Calculated properties

ScInSe2 [R-3m] by DFT-PBEsol → lowest optical phonon at the zone centre (negative if imaginary) 52.39 cm⁻¹
VSiC2 [R3m] by PET-OMat-S (machine-learned potential) → lowest optical phonon at the zone centre (negative if imaginary) 164.3 cm⁻¹